Simulation summary

With HSE, we obtain for v(Ta)[0] in Ta₄Al₅ (I4/mmm, tetragonal) (tantalum-rich, 27 atoms/cell) (remark: doubtful: it includes the strain energy of another functional's geometry) a formation energy of 2.39 eV.